Within rev-vdW-DF2//r²SCAN+rVV10, the etch step (*O)SiF3 + HF(g) + HF(g) → *OH + HF(g) + SiF4(g) (HF breaking the last Si-O back bond, with a second HF as the proton's relay; once the site has reacted with 1 HF) on amorphous SiO2 surface with 4.1 fluorine atoms per square nanometer (initial d(Si-F) = 1.56, 1.57, 1.57 Å and d(Si-O) = 1.61 Å at the reacting Si, 1.61 Å bond broken, cell area 1.45 nm²) (remark: r2SCAN+rVV10 missed its lab check on barriers; one patch of a glass that a learned potential made; one site of one small amorphous model; the surface is metastable, as it has a lower form) is found to have a forward barrier from the adsorbed state of 0.67 eV, a TS energy relative to isolated reactants of 0.04 eV, a reverse barrier from the adsorbed products of 0.88 eV and a maximum energy increase from any state to any later state along the reaction path, counting desorption of 0.67 eV.
Within RPBE, the Σ41 (338)[1-10] symmetric tilt grain boundary in bcc Nb (remark: not checked against measurements; may depend on the cell's size) is found to have a W_sep of 3.56 J/m².
the bond-breaking step NH3* → NH2* + hydrogen adatom on molybdenum (110) with a preadsorbed (CH3)3CN density of 1.7 nm⁻² (surface cell area 1.75 nm²) was studied in optB88-vdW//rev-vdW-DF2 (remark: the same calculation in rev-vdW-DF2 missed its lab check on clean surfaces' barriers), where its Ea from the adsorbed reactant equals 0.73 eV and its reverse activation energy relative to the separately adsorbed products equals 1.71 eV.
the first intermediate in the aqueous cleavage of the Sn-O bond of Sn(CH3)(OH)2-OSn(OH)2CH3 (a cluster model of a tin-oxo resist) by HF (3 further explicit waters, etchant at 1 mol/L, a path on which the metal first binds the new group; at this point: with the bond whole and a new group other than water on the metal) was studied in ωB97M-V/SMD//B3LYP-D4, where its WBI of the Sn–O bond to the leaving group equals 0.66, its IAO-derived charge of the tin center equals 1.88 e, its q_IAO(leaving O) equals -1.01 e and its Wiberg bond order of the new Sn–F bond equals 0.40.
The etch step *Hf + *OH + HCl(g) → *Hf-Cl + H2O(g) (HCl turning OH into H2O; once the site has reacted with 1 HCl) on bare monoclinic HfO2(-111) (1.31 nm² cell) was studied in rev-vdW-DF2//r²SCAN+rVV10 (remark: not checked against measurements; other bonds change too), where its reaction energy ΔE = E(separated products) − E(separated reactants) equals -0.12 eV, its overall reaction energy at the most favorable site found, separated reactants to separated products equals -0.18 eV and its desorption energy of the gaseous reaction product equals 0.60 eV.
the reaction Cu(hfac)* + H* → Cu* + Hhfac* on Cu(111) (Hhfac: hexafluoroacetylacetone (enol), hfac: hexafluoroacetylacetonate) was studied in optB88-vdW//rev-vdW-DF2 (remark: the same calculation in rev-vdW-DF2 missed its lab check; the saddle has no imaginary mode on a rigid slab; the saddle is only one stage's, and another may be higher; DFT didn't follow the whole path), where its barrier height from the separately adsorbed reactants equals 1.15 eV.
Within optB88-vdW//rev-vdW-DF2, the loss of C2H5 from Al(N(CH3)2)(C2H5)* to give Al(N(CH3)2)* and C2H5* on the Al-terminated (110) surface of Al3Ta (remark: the same calculation in rev-vdW-DF2 missed its lab check; the saddle has no imaginary mode on a rigid slab) is found to have an Ea from the adsorbed reactant of 1.04 eV.
interstitial H in amorphous In-Ga-Zn-O with an In:Ga:Zn atomic ratio of 1:3:6 (site-averaged) was studied in HISS + transition-state theory with r²SCAN prefactors (remark: a learned potential made the glass; not checked against measurements; only 15 of 32 sites gave a value; a larger cell would probably lower r2SCAN's barrier at most sites), where its log10 rate constant (s⁻¹) at 100 °C for transfer of H from metal to oxygen forming OH, lowest-barrier path, charge state -1 equals -5.2, its log10 rate constant (s⁻¹) at 250 °C for transfer of H from metal to oxygen forming OH, lowest-barrier path, charge state -1 equals 0.0 and its log10 rate constant (s⁻¹) at 400 °C for transfer of H from metal to oxygen forming OH, lowest-barrier path, charge state -1 equals 3.0.